Calculated properties

bixbyite indium oxide (space group Ia$\bar{3}$), defect pair of a substitutional tin impurity at the indium site and a substitutional zinc impurity at the indium site, charge +1, spin 1/2, on the In site with 6 O at a mean 2.19 Å and the In site with 6 O at a mean 2.19 Å, about C1 symmetry, nucleus: In with 6 O at 2.15 to 2.19 Å, 2.17 Å from the atom with the most spin; PBEsol on HSE06 geometries (remark: a lower, rearranged state exists); indium-115 quadrupole coupling constant eQV_zz/h -95.5 MHz; Voronoi atomic spin population ρ -0.007 electrons